Si2N2O (disilicon dinitride oxide) (Cmc21), Al-on-Si substitution paired with an interstitial H atom, charge 0, C1 symmetry, local vibrational mode: the highest of 2, mainly a stretch of N-H; r2SCAN; harmonic wavenumber 3302 cm-1; harmonic wavenumber (D in place of the defect's H) 2409 cm-1; harmonic wavenumber (¹⁵N in place of ¹⁴N at an N 1.03 Å from the defect's H) 3295 cm-1
α-cristobalite SiO2(101) with 4.9 NH2 per nm², band of the antisymmetric deformation of CH3 bonded to N (mixed with the antisymmetric deformation of CH3 bonded to C; 6 modes per cell) at the reacting site after the step N-H* + Hf(NEtMe)4 → N-Hf(NEtMe)3* + HNEtMe, 1.6 nm² cell; r2SCAN+rVV10 (remark: such values missed their lab check in r2SCAN+rVV10; one of several forms of this termination; the product may have lower forms); harmonic wavenumber (intensity-weighted mean) 1480 cm-1; harmonic wavenumber with D in place of H 1062 cm-1
gaseous InFBr⁻, singlet, anion of: bromofluoroindium; ωB97X-D3(BJ); harmonic wavenumber (mode 1 of 3 in ascending order) 104 cm-1; harmonic wavenumber (mode 2 of 3 in ascending order) 168 cm-1; harmonic wavenumber (mode 3 of 3 in ascending order) 437 cm-1
2×1-reconstructed (100) face of germanium with each row consisting of identically oriented OH–Ge–Ge–H dimers, band of the Ge-O stretch of OH bonded to Ge (2 modes per cell) at the reacting site before the step O-H* + Hf(NMe2)4 → O-Hf(NMe2)3* + HNMe2, lateral cell size 1.3 nm²; r2SCAN+rVV10; harmonic wavenumber (intensity-weighted mean) 651 cm-1; harmonic wavenumber with D in place of H 640 cm-1
OH-covered monoclinic HfO2(-111) (2.3 terminal OH nm⁻², 2.3 bridging OH nm⁻², 2.3 H2O nm⁻²), band of the bend of OH bonded to two Hf (mixed with the wag of OH2 bonded to Hf; bend of OH bonded to Hf; the lower in wavenumber of 2 such; 5 modes per cell), lateral cell size 1.3 nm²; PBEsol (remark: such values missed their lab check in r2SCAN+rVV10); harmonic wavenumber (intensity-weighted mean) 782 cm-1
H-passivated Si(110) surface with one H bonded to each top-layer Si, gain peak (mostly the Si-H stretch of SiH bonded to three Si; the lower in wavenumber of 2 such) in the infrared difference spectrum (after less before, reacting groups only, field normal to the surface, 20 cm-1 line width) of the step Si-H* + SiMe3(NMe2) → Si-SiMe3* + HNMe2, lateral cell size 1.3 nm²; r2SCAN+rVV10 (remark: the product may have lower forms); harmonic wavenumber 2173 cm-1
NH2/NH-terminated β-Si3N4(0001) (6.0 NH2 nm⁻², 6.0 NH nm⁻²), band of the wag of SiH2 bonded to I and N (one mode per cell) at the reacting site after the step N-H* + SiH2I2 → N-SiH2I* + HI, lateral cell size 1.5 nm²; PBEsol (remark: such values missed their lab check in r2SCAN+rVV10; the product may have lower forms); harmonic wavenumber 816 cm-1
GaN (gallium(III) nitride), Ca-on-Ga substitution paired with a Li-on-Ga substitution, charge -2, Cs symmetry, local vibrational mode: the 3rd highest of 5 found about its light atoms, in a phonon gap; HSE06 at r2SCAN's lattice (remark: its lab check passed, but had no case like this; the defect has a further local mode, which wasn't calculated; further local modes may be missing); harmonic wavenumber 418 cm-1
hydroxylated α-Al2O3(0001), with 15.3 bridging OH per nm², band of the O-H stretch of hydrogen-bonded OH bonded to two Al (the higher in wavenumber of 2 such; one mode per cell) at the reacting site after the step O-H* + SiMe3(NMe2) → O-SiMe3* + HNMe2, 1.4 nm² cell; rev-vdW-DF2 (remark: such values missed their lab check in r2SCAN+rVV10; the product may have lower forms); harmonic wavenumber 3611 cm-1
β-gallia, Li-on-Ga substitution paired with an interstitial H atom, charge +1, at a 4-fold site of Ga, Cs symmetry, local vibrational mode: the highest of 2 found about its light atoms, mainly a stretch of O-H; RPBE at r2SCAN's lattice (remark: further local modes may be missing); harmonic wavenumber 3583 cm-1
otherwise H-covered 4H-SiC(000-1) with bilayer steps, band of the antisymmetric Si-H stretch of SiH3 bonded to Si (one mode per cell) at the reacting site after the step SiH4(g) → SiH3* + H* (at an atom of a step's edge and the lower terrace's nearest (bare Si and bare C); with very narrow terraces), lateral cell size 2.6 nm²; rev-vdW-DF2 (remark: the product may have lower forms); harmonic wavenumber 2130 cm-1
gaseous Al(OH)⁺, doublet, cation of: hydroxoaluminium; ωB97X-D3(BJ); harmonic wavenumber (mode 1 of 4 in ascending order) 163 cm-1; harmonic wavenumber (mode 2 of 4 in ascending order) 174 cm-1; harmonic wavenumber (mode 3 of 4 in ascending order) 1062 cm-1; harmonic wavenumber (mode 4 of 4 in ascending order) 3972 cm-1
wurtzite AlN (P63mc), interstitial H next to interstitial N, charge 0, C1 symmetry, local vibrational mode: the highest of 4, mainly a stretch of N-H; HSE06 at r2SCAN's lattice; harmonic wavenumber 3336 cm-1
hydroxylated tetragonal SrTiO3(001), SrO-ended, with 3.3 OH that bridge two Sr and 3.3 lattice OH per nm², band of the bend of OH bonded to two Sr and Ti (the higher in wavenumber of 2 such; 4 modes per cell), 1.2 nm² cell; r2SCAN+rVV10 (remark: such values missed their lab check in r2SCAN+rVV10; the real surface's full reconstruction is left out); harmonic wavenumber (intensity-weighted mean) 1185 cm-1; harmonic wavenumber with D in place of H 854 cm-1
bixbyite indium sesquioxide, C-on-O substitution paired with a W-on-In substitution, charge +3, C1 symmetry, local vibrational mode: the 2nd highest of 2 found about its light atoms; HSE06 at r2SCAN's lattice (remark: its lab check passed, but had no case like this); harmonic wavenumber 781 cm-1